r²SCAN run on Ba4InGe3 (barium indium germanide) (space group Pmm2) finished: indium electric field gradient (Vzz) = -5.55 ×10²¹ V/m², asymmetry parameter of the electric field gradient at In = 0.38, In quadrupolar coupling magnitude = 104 MHz, highest-frequency In NQR line = 17.1 MHz
r²SCAN run on ScAg3Au intermetallic (space group Cm), 197Au Mössbauer spectrum finished: quadrupole splitting (QS) at the Au site = -1.04 mm/s, gold electric field gradient (Vzz) = -9.73 ×10²¹ V/m², asymmetry parameter of the electric field gradient at Au = 0.13
r2SCAN + spin-orbit coupling run on TaMnB4 (tantalum manganese boride) (space group P6/mmm) finished: orbital moment μL of Mn for spins parallel to the c axis = 0.028 μ_B, manganese orbital moment m_orb for S ∥ a = 0.004 μ_B
r2SCAN+rVV10 run on monoclinic ZrS3 (001) on cubic C (110) finished: W_sep = 0.49 J m-2, interface dipole potential step ΔV = 0.02 eV